- ordered Mg0.8Zn0.2O (space group I4/mmm, No. 139), (110) facet, slab thickness = 6.3 Å: DFT-PBEsol mean NN distance 2.096 angstrom, extent of the slab's atomic coordinates along the surface normal 4.370 angstrom, minimum interatomic distance 2.080 angstrom
- ordered Mg0.5Zn0.5Se (space group P63mc, No. 186), (10-10) facet, slab thickness = 3.5 Å: DFT-PBEsol VBM depth below vacuum 5.98 eV
- B8 MgTe, Bi at the Te position (Bi_Te), substitution level 1/24: DFT-r2SCAN lattice parameter a 4.206 angstrom, c 6.898 angstrom, mean dopant-site bond length (CN = 6) 2.995 angstrom, change in average atomic volume 0.374 %
- Mo3TeSe5, 2D sheet: DFT-PBE (remark: doubtful: the cell and its end members may not have kept one structure) enthalpy of mixing from the two-dimensional end members MoTe2 and MoSe2 of the same structure type 5.992 meV atom⁻¹
- ZnN4H8Br2 (space group C2/m, No. 12), neutral N-on-Br antisite defect (N_Br), 30-atom simulation cell: DFT-PBEsol (remark: doubtful) computed max. energy gap near E_F 2.077 eV
- In3AsSbP (space group Cmc21, No. 36): DFT-PBE (remark: doubtful: the cell and its end members may not have kept one structure) alloy formation enthalpy from the Cmc21 parent compounds In3AsSb2 and In3AsP2 16.71 meV atom⁻¹
- TaCu (space group R-3m, No. 166): DFT-PBE lattice parameter a 2.804 angstrom, c 13.88 angstrom, mass density 12.89 g/cm3, mean NN distance 2.804 angstrom, minimum interatomic distance 2.804 angstrom
- MgZnO2 (space group R3m), neutral O vacancy (next to 1 Mg and 3 Zn), 28-atom cell: HSEsol computed max. energy gap near E_F 3.090 eV, computed energy gap between occupied and unoccupied states 3.090 eV; vs measured: Mg0.5Zn0.5O (alloy): band gap = 4.5 eV (film)
- WCu (space group P4/mmm, No. 123), (110) facet, slab thickness = 11.2 Å: PET-OMAD-S (machine-learned potential) surface energy σ 2.70 J/m^2
- SrCaMg4 (space group P63mc): MACE-MPA-0 (machine-learned potential) atomic volume 29.8 Å³ per atom
- KRb3Cd4Cl12 (space group Im-3m): HSE06@PBE computed band gap 2.99 eV
- beta-MnO2 (space group P42/mnm, No. 136), (100) facet, slab thickness = 11.1 Å: DFT-PBEsol (remark: not the ground state) computed band gap 0.00 eV; vs measured: bulk MnO2 (β, P42/mnm): band gap = 0.26 eV